First-principles data

At the ωB97M-V//r2SCAN+rVV10 level, the reaction Zr* + F* + CH3SH(g) → Zr(SCH3)* + HF(g) at a top Zr atom (originally bonded to 6 F; already out on the surface, 6.4 Å from its lattice site) on fluorinated monoclinic ZrO2(-111), with 18.0 F per nm² (in a rebuilt form of the surface, 1.33 nm² cell) (remark: not checked against measurements; the surface has many rebuilt forms, and lower ones may exist; the surface is metastable, as it has a lower form) shows a reaction energy of the ligand's uptake of 0.79 eV.